With DFT-HSE06, we obtain for Cd₃ZnSe₄ (Pm) a computed largest Eg near the Fermi energy of 1.649 eV and a computed HOMO-LUMO gap of 1.649 eV.
Calculations on Ga₈AlInAs₂P₈ (C2) with PBE0 yield a computed bandgap energy of 2.8 eV.
With DFT-HSE06, we obtain for a neutral Sr vacancy in SrMgCu2 (P63/mmc) (32-atom cell, from the pure elements) (remark: doubtful: it includes the strain energy of another functional's geometry) a defect formation enthalpy ΔHf of 2.4 eV.
Calculations on the (112̄0) face of Ti₂PtAgAl₂ (P6̄m2) (8.8 Å film) with DFT (LDA) (remark: doubtful: it includes the strain energy of another functional's geometry) yield a γ_surf of 1.9 J/m^2.
With DFT-HSE06, we obtain for the (010) surface of Fe2P2O7 (C2/m) (11.9 Å film) a net spin moment of 0.7 μ_B/atom.
Calculations on the (110) surface of ScPtSn (F-43m) (6.7 Å film) with DFT-PBEsol yield a workfunction of 4.0 eV.
Calculations on the (110) face of PuIn (P4/mmm) (13.2 Å film) with DFT (LDA) yield a workfunction of 4.0 eV.
Calculations on CaV₂O₅ (Pmmn) with DFT (LDA) yield a largest atomic spin magnetic moment of 0.856 Bohr magnetons.